1. gas-phase reaction Nb((CH₃)₃CN)(N(CH₃)₂)3 + BCl₃ ⟶ Nb(BCl₂NC(CH₃)₃)(N(CH₃)₂)3Cl, an addition: PBE0-D3(BJ)//ωB97X-D3(BJ) (remark: not checked against measurements; a species has a lower, rearranged form) 298 K reaction enthalpy -145.3 kJ mol⁻¹
2. diamond-cubic Ge (space group Fd-3m), fluorine interstitial defect next to substitutional carbon, at the measured lattice, charge +1, Cs symmetry, local vibrational mode: the 4th highest of 4: DFT-r2SCAN harmonic vibrational frequency 490 cm-1, harmonic LVM frequency (defect carbon as ¹³C instead of ¹²C) 472 cm-1
3. bare (10-10) surface of AlN, ordered monolayer of the carboxylic acid C7H6O2 (R-COOH → RCOO* + H*, R = phenyl, H* on a surface anion), molecular coverage 3.24 nm⁻², 1 per periodic cell: rev-vdW-DF2 (remark: this kind of calculation missed its lab check; such tilts were far too large) off-normal tilt of the molecular chains 44 deg
4. alpha-quartz SiO₂, copper interstitial defect next to substitutional tin on the silicon site, q = 0, S = 1/2, approximately C1 symmetry: DD-PBE0 on HSE06 geometries (remark: this charge is never the stable one) total spin population on the Cu atoms 0.01 electrons, total spin population on the O atoms 0.51 electrons, total spin population on the Si atoms 0.01 electrons, total spin population on the Sn atoms 0.48 electrons